DFT results

hafnium digermanide (P6_222, No. 180); rev-vdW-DF2; electronic density of states near the Fermi level (within about 0.2 eV) 0.376 states/eV per atom
Hf2MnRh (P4/mmm, No. 123), ε = +1.6% along [110], all other strain components zero; PBEsol (remark: without LO-TO splitting); highest optical phonon frequency at Γ 235 cm^-1
Pb3Se4 (C2/m, No. 12); r2SCAN; mean Pb-site bond distance (CN = 6) 2.987 angstrom
Ca2LaNbO6 (R3, No. 146), -1% (0001) biaxial strain; r2SCAN (remark: without LO-TO splitting); highest optical phonon frequency at Γ 730 cm^-1
CdAuSn (F-43m); r2SCAN; ρ(300 K) 9.0 μΩ·cm
ordered Cd0.75Hg0.25S0.5Se0.5 (R3m, No. 160); r²SCAN+rVV10+SOC (remark: doubtful: it includes the strain energy of another functional's geometry); ΔEf -0.63 eV atom⁻¹
PdNiInSn (F-43m, No. 216); rev-vdW-DF2; ΔEf -0.22 eV atom⁻¹
Ti2VMo2 (R-3m, No. 166); r²SCAN+SOC; electronic density of states near the Fermi level (within about 0.2 eV) 1.229 states/eV per atom
Sr3N2 (C2/m); PET-OMat-S (machine-learned potential); ΔEf -0.51 eV atom⁻¹ [experimental value: Sr3N2 (phase not stated): formation enthalpy -93.5 kcal/mol, or -0.811 eV/atom (298 K)]
TiWAlC (P-3m1, No. 164); HSE06; single-crystal elastic constant C33 342.3 GPa; single-crystal elastic constant C44 158.8 GPa; νH 0.199; longitudinal wave speed cL in a polycrystal 6.560 km/s; aggregate shear-wave velocity VS 4.021 km/s; θD^el 557.6 K
Al2TeSe (R3m); mBEEF; computed Eg (direct) 2.029 eV
C3BrN (P2_1/m, No. 11), under an applied pressure of 2 GPa; PBEsol+D3; computed band gap 2.37 eV
Sr2PtZn (R3m, No. 160); r2SCAN; phonon contribution to the basal-plane electrical resistivity at room temperature 13.83 μΩ·cm; phonon-limited resistivity along the c axis at room temperature 18.05 μΩ·cm; electron-phonon coupling constant λ 0.199; electron mean free path at room temperature 14.77 nm
GaAl4N2P3 (I-4m2), +1.6% biaxial strain in the (001) plane; HSE06; average volume per atom 15.9 Å³/atom
GaAl2As2Sb (I-4m2); PET-OMat-S (machine-learned potential); wavenumber of the lowest-lying optical phonon at the Brillouin zone centre (negative if imaginary) 65.23 cm^-1; lattice thermal conductivity (κxx + κyy + κzz)/3 at room temperature 26.44 W/(m K); lattice thermal conductivity perpendicular to the c axis at room temperature 29.18 W/(m K); κl,avg (300 K, no isotope scattering) 26.82 W/(m K)
ordered Ga0.625Al0.375Sb0.25As0.75 (Amm2, No. 38); PBEsol; ΔEf -0.28 eV atom⁻¹
Zr4CN3 (R-3m, No. 166), +1.5% [0001]/[1-100] shear strain; HSE06; electronic density of states near the Fermi level (within about 0.2 eV) 0.253 states/eV per atom; E_strain 1.598 meV atom⁻¹; shear component of the stress tensor 2.838 GPa
ordered In0.75Ga0.25Sb0.25As0.75 (Amm2, No. 38); SOGGA11; wavenumber of the lowest-lying optical phonon at the Brillouin zone centre (negative if imaginary) 14.76 cm^-1
ordered K2PtSTe0.5Se0.5 (Cm, No. 8); PET-OMAD-S (machine-learned potential); average volume per atom 26.4 Å³/atom
As4Se3SCl4 (Cm, No. 8); optB88-vdW (remark: doubtful: it includes the strain energy of another functional's geometry); ΔEf -0.47 eV atom⁻¹
BiSF (Pnma, No. 62); DD-RSH-CAM; computed band gap 2.88 eV
Fe6ZnGe (P4/mmm); PET-OMat-S (machine-learned potential); single-crystal elastic constant C44 105.7 GPa; νH 0.322
FeCu3C6N6 (P-31m, No. 162); MVS; computed band gap 0.00 eV
SrAuPdSi2 (I-4m2, No. 119); r2SCAN; volumetric mass density 7.774 g/cc; mean nearest-neighbor separation 2.648 angstrom; a 4.373 angstrom; unit-cell parameter c 9.991 angstrom; mean Pd-site bond distance (CN = 4) 2.537 angstrom
MgScIrPt (F-43m); WC (remark: doubtful); electronic density of states near the Fermi level (within about 0.2 eV) 0.340 states/eV per atom
YCoAl2 (Cmcm, No. 63); HISS; wavenumber of the lowest-lying optical phonon at the Brillouin zone centre (negative if imaginary) 117.0 cm^-1
ScAgZn2 (Fm-3m, No. 225); r²SCAN-L; average volume per atom 16.6 Å³/atom
InAl3AsSb3 (Cm), at 3 GPa; r2SCAN; average volume per atom 27.6 Å³/atom
W2MoAl (P4_2/mmc, No. 131); r2SCAN; ρ(300 K) 21.0 μΩ·cm
Zn3S2Se (Cmc2_1, No. 36); r2SCAN; computed Eg (direct) 2.476 eV
ordered K0.5Na0.5TlCl2 (P2/m, No. 10); mBEEF; harmonic mean of the directional hole effective masses 1.227 m_e
Cd4SbAsI2 (I-4, No. 82); PET-OMat-S (machine-learned potential); average volume per atom 37.8 Å³/atom